Computed values

## TaPd6Zn (space group P4/mmm)
GGA-PBEsol results
N(E) within ~0.2 eV of EF: 0.459 states/eV per atom
shear modulus (VRH average): 83.25 GPa
VRH Young's modulus: 219.8 GPa
elastic modulus C11: 280.1 GPa
elastic modulus C12: 170.3 GPa
elastic modulus C13: 167.9 GPa